First-principles data

Formula, Symmetry, Functional, Net moment [μB per atom]
Ti3Ni2Zn3, P4/mmm, r2SCAN, 0.00